formula	system	theory	remark	common logarithm of the barrier-crossing rate coefficient in s⁻¹ from the beginning of the reaction path at 25 °C	common logarithm of the barrier-crossing rate coefficient in s⁻¹ from the beginning of the reaction path at 250 °C	common logarithm of the barrier-crossing rate coefficient in s⁻¹ from the beginning of the reaction path at 600 °C
α-quartz SiO2(0001) with 9.7 F per nm²	etch step (*O)2SiF2 + HF(g) + NH3(g) → (*O)SiF3 + *OH + NH3(g) (HF breaking the Si-O back bond, with NH3 as the proton's relay), 1.44 nm² cell	transition-state theory on HSE06-D3(BJ)//r²SCAN+rVV10 with a CCSD(T) cluster correction	r2SCAN+rVV10 missed its lab check on barriers; a barrierless path may exist; a higher saddle may lie on the way; the products lie above the transition state; the saddle covers only a later part of the step	10.2	11.3	11.9